Calculated properties

Si(111)-H (one H per top Si atom) with F substituted for H at 5.2 nm⁻², one impact of a neutral 25 eV Ar atom, incidence ⊥ surface, F 1.28 Å off the incident axis at height 1.6 Å, Si 1.25 Å off it at depth 0.1 Å, slab T = 0 K, depth from the top host atom (+ below, − above) by r2SCAN molecular dynamics (remark: one trajectory, not a mean) → change in potential energy ΔU at t = 32.6 fs 2.52 eV, change in potential energy ΔU at t = 39.9 fs 5.87 eV, change in potential energy ΔU at t = 87.9 fs 15.56 eV, change in potential energy ΔU at t = 227.4 fs 14.69 eV, change in potential energy ΔU at t = 336.9 fs 15.10 eV, change in potential energy ΔU at t = 498.9 fs 12.91 eV
gaseous Bi(SiH3)3, name: tris(silyl)bismuth by G0W0@ωB97X-D3(BJ)//ωB97X-D3(BJ) (remark: not checked against measurements) → negative of the energy of occupied level 8 relative to vacuum, counted from the highest, degenerate levels grouped 19.5 eV